Calculated properties

YNi<sub>4</sub>In (F-43m); DFT-PBE; average volume per atom 14.7 Å3/atom